{"formula": "Tm2Ni3B6", "sg": "Cmmm", "xc": "r2SCAN", "closest B–B contact distance [Å]": 1.72, "Ni–B nearest-neighbor distance [Å]": 2.11, "Tm–B nearest-neighbor distance [Å]": 2.70}
{"formula": "TlPbBr2Cl", "sg": "Cmcm", "xc": "r²SCAN+rVV10", "Pb–Cl nearest-neighbor distance [Å]": 2.86, "Pb–Br nearest-neighbor distance [Å]": 3.03, "Tl–Cl nearest-neighbor distance [Å]": 3.16}
{"formula": "Ca4RhSb", "sg": "C2/c", "xc": "r2SCAN", "Ca–Rh nearest-neighbor distance [Å]": 2.88, "Ca–Sb nearest-neighbor distance [Å]": 3.26}
{"formula": "Na2CeCo3F12", "sg": "No. 166", "xc": "r²SCAN+U", "Co–F nearest-neighbor distance [Å]": 1.95, "Ce–F nearest-neighbor distance [Å]": 2.16, "Na–F nearest-neighbor distance [Å]": 2.34}
{"formula": "Eu2Mo2O7", "sg": "R-3m", "xc": "r²SCAN+U", "Mo–O nearest-neighbor distance [Å]": 1.98, "Eu–O nearest-neighbor distance [Å]": 2.26}
{"formula": "Y2Cu2Ga", "sg": "Immm", "xc": "r2SCAN", "closest Cu–Cu contact distance [Å]": 2.52, "Cu–Ga nearest-neighbor distance [Å]": 2.55, "Y–Cu nearest-neighbor distance [Å]": 2.96}
{"formula": "ScMoGa", "sg": "Imma", "xc": "r2SCAN", "closest Mo–Mo contact distance [Å]": 2.58, "closest Ga–Ga contact distance [Å]": 2.66, "Sc–Ga nearest-neighbor distance [Å]": 3.04}
{"formula": "Ca8CuSn2", "sg": "No. 12", "xc": "r2SCAN", "Ca–Cu nearest-neighbor distance [Å]": 3.04, "Ca–Sn nearest-neighbor distance [Å]": 3.20}
{"formula": "Rb3Ba2CeO6", "sg": "No. 12", "xc": "r2SCAN", "Ce–O nearest-neighbor distance [Å]": 2.27, "Ba–O nearest-neighbor distance [Å]": 2.67, "Rb–O nearest-neighbor distance [Å]": 2.87}
{"formula": "Y6Zn2Bi", "sg": "No. 71", "xc": "r2SCAN", "closest Zn–Zn contact distance [Å]": 2.56, "Y–Zn nearest-neighbor distance [Å]": 2.88, "Y–Bi nearest-neighbor distance [Å]": 3.17}
{"formula": "Hf4RhPd3", "sg": "No. 6", "xc": "r2SCAN", "Hf–Rh nearest-neighbor distance [Å]": 2.68, "Hf–Pd nearest-neighbor distance [Å]": 2.72}
{"formula": "Rb3Np2S7", "sg": "Cmmm", "xc": "r²SCAN+rVV10", "Np–S nearest-neighbor distance [Å]": 2.44, "Rb–S nearest-neighbor distance [Å]": 3.45}
{"formula": "RaYCuSe3", "sg": "No. 63", "xc": "r²SCAN+rVV10", "Cu–Se nearest-neighbor distance [Å]": 2.46, "Y–Se nearest-neighbor distance [Å]": 2.81, "Ra–Se nearest-neighbor distance [Å]": 3.32}
{"formula": "Ba3Nb2O7", "sg": "No. 65", "xc": "r²SCAN+rVV10", "Nb–O nearest-neighbor distance [Å]": 2.01, "Ba–O nearest-neighbor distance [Å]": 2.79}
{"formula": "K4Mg3MnF12", "sg": "No. 229", "xc": "r²SCAN+U", "Mg–F nearest-neighbor distance [Å]": 1.95, "Mn–F nearest-neighbor distance [Å]": 2.09, "K–F nearest-neighbor distance [Å]": 2.85}
{"formula": "C23H24Cl2CoN5O2P", "sg": "P1", "xc": "r²SCAN+rVV10", "N–H nearest-neighbor distance [Å]": 1.04, "H–C nearest-neighbor distance [Å]": 1.08, "C–O nearest-neighbor distance [Å]": 1.24, "N–C nearest-neighbor distance [Å]": 1.33, "closest N–N contact distance [Å]": 1.36, "closest C–C contact distance [Å]": 1.38}
{"formula": "CaV(CO3)2", "sg": "R-3", "xc": "r²SCAN+U", "C–O nearest-neighbor distance [Å]": 1.29, "V–O nearest-neighbor distance [Å]": 2.15, "Ca–O nearest-neighbor distance [Å]": 2.37}
{"formula": "C26H30Co2N16O6", "sg": "No. 2", "xc": "r²SCAN+rVV10", "C–H nearest-neighbor distance [Å]": 1.08, "closest N–N contact distance [Å]": 1.15, "C–O nearest-neighbor distance [Å]": 1.23, "C–N nearest-neighbor distance [Å]": 1.34, "closest C–C contact distance [Å]": 1.37, "Co–O nearest-neighbor distance [Å]": 2.04}
{"formula": "Sc6Ru5Ag", "sg": "No. 71", "xc": "r2SCAN", "Sc–Ru nearest-neighbor distance [Å]": 2.73, "Sc–Ag nearest-neighbor distance [Å]": 2.85}
{"formula": "TiRh2Cu", "sg": "No. 123", "xc": "r2SCAN", "Rh–Cu nearest-neighbor distance [Å]": 2.63, "Ti–Rh nearest-neighbor distance [Å]": 2.63}
{"formula": "AgGeIrO6", "sg": "No. 15", "xc": "r2SCAN", "Ge–O nearest-neighbor distance [Å]": 1.87, "Ir–O nearest-neighbor distance [Å]": 1.91, "Ag–O nearest-neighbor distance [Å]": 2.19}
{"formula": "ScPdAg2", "sg": "No. 216", "xc": "r2SCAN", "Pd–Ag nearest-neighbor distance [Å]": 2.83, "Sc–Ag nearest-neighbor distance [Å]": 2.83, "Sc–Pd nearest-neighbor distance [Å]": 2.83}
{"formula": "C18H8Cl2CuI2N2O2", "sg": "No. 14", "xc": "r²SCAN+rVV10", "H–C nearest-neighbor distance [Å]": 1.08, "C–O nearest-neighbor distance [Å]": 1.30, "N–C nearest-neighbor distance [Å]": 1.32, "closest C–C contact distance [Å]": 1.37, "C–Cl nearest-neighbor distance [Å]": 1.74, "Cu–O nearest-neighbor distance [Å]": 1.92}
{"formula": "Ca3Si", "sg": "Pnma", "xc": "r2SCAN", "Ca–Si nearest-neighbor distance [Å]": 2.98}
{"formula": "La3W2N6", "sg": "I4/mmm", "xc": "r2SCAN", "W–N nearest-neighbor distance [Å]": 1.94, "La–N nearest-neighbor distance [Å]": 2.46}
{"formula": "Rb2Cd2SeS2", "sg": "No. 12", "xc": "r²SCAN+rVV10", "Cd–Se nearest-neighbor distance [Å]": 2.57, "Cd–S nearest-neighbor distance [Å]": 2.58, "Rb–Se nearest-neighbor distance [Å]": 3.34}
{"formula": "AgTiS2", "sg": "No. 166", "xc": "r2SCAN", "Ag–S nearest-neighbor distance [Å]": 2.40, "Ti–S nearest-neighbor distance [Å]": 2.43}
{"formula": "PdGaF5", "sg": "No. 71", "xc": "r2SCAN", "Ga–F nearest-neighbor distance [Å]": 1.85, "Pd–F nearest-neighbor distance [Å]": 2.11}
{"formula": "C8H11FeO5", "sg": "No. 11", "xc": "r²SCAN+rVV10", "H–O nearest-neighbor distance [Å]": 0.97, "H–C nearest-neighbor distance [Å]": 1.09, "C–O nearest-neighbor distance [Å]": 1.26, "Fe–O nearest-neighbor distance [Å]": 1.96}
{"formula": "K3AcNb2O8", "sg": "P-3m1", "xc": "r2SCAN", "Nb–O nearest-neighbor distance [Å]": 1.79, "K–O nearest-neighbor distance [Å]": 2.46, "Ac–O nearest-neighbor distance [Å]": 2.47}
{"formula": "Sr2Pd5In4", "sg": "Fmmm", "xc": "r2SCAN", "Pd–In nearest-neighbor distance [Å]": 2.66, "Sr–In nearest-neighbor distance [Å]": 3.42}
{"formula": "TiPt5Al", "sg": "P4/mmm", "xc": "r2SCAN", "Pt–Al nearest-neighbor distance [Å]": 2.52, "closest Pt–Pt contact distance [Å]": 2.77, "Ti–Pt nearest-neighbor distance [Å]": 2.77}